DFT results

According to DD-PBE0 on HSE06 geometries, N on O's site next to N on O's site in Si2N2O (Cmc21) (charge -1, spin 1/2, about Cs symmetry, nucleus: Si with 1 O at 1.62 Å and 3 N at 1.72 to 1.73 Å, 3.14 Å from the atom with the most spin, mean of 2 alike) (remark: this charge is never the stable one) has a net spin within the atom's Voronoi cell of 0.000 electrons.

According to HSE06, Mn replacing Ti (Mn_Ti) in rutile titania (charge -2, spin 5/2, about D2h symmetry, nucleus: Mn with 6 O at 2.07 to 2.11 Å, part of the defect and with the most spin) (remark: transition-metal guests' couplings missed their lab check; the orbital term is left out, and may be large) has a smallest-magnitude principal value of the ⁵⁵Mn hyperfine tensor of -153 MHz, an intermediate-magnitude principal value of the ⁵⁵Mn hyperfine tensor of -155 MHz, a largest-magnitude principal value of the ⁵⁵Mn hyperfine tensor of -156 MHz and a contact hyperfine coupling of manganese-55 arising from core spin polarization of -233 MHz.

At the LAK on r²SCAN geometries level, an In atom (bonded to 6 O; to 7 O without the defect; 3.44 Å from the defect) at interstitial H (charge -1; as H on metal; nearest metals In at 1.8 Å, In at 2.2 Å, Ga at 2.7 Å, Zn at 2.8 Å and Ga at 2.9 Å) in amorphous 2:1:2 indium-gallium-zinc oxide (remark: such values missed their lab check, which had only other elements; a learned potential made the glass; usually not the lowest form at this charge; the sign means little, as η is near 1) shows a ¹¹⁵In quadrupolar coupling constant C_Q of -94 MHz.

According to r2SCAN, Te on As's site next to a vacancy of As in zinc-blende AlAs (F-43m) (in its lowest form at each charge) (remark: not checked against measurements) has a relaxation volume ΔV_rel of the 0 charge state of -11.9 Å^3, a biaxial strain coefficient of the defect formation energy ((001) plane, tensile positive), lowest value over all orientations, charge state 0 of -21 meV/%, a biaxial strain coefficient of the defect formation energy ((001) plane, tensile positive), highest value over all orientations, charge state 0 of 220 meV/%, a strain derivative of the defect formation energy for uniaxial stress along [110] (tensile strain positive), charge state 0, minimum over defect orientations of -28 meV/% and a strain sensitivity of the defect formation energy under [110] uniaxial tensile stress, signed maximum over orientations (q = 0) of 122 meV/%.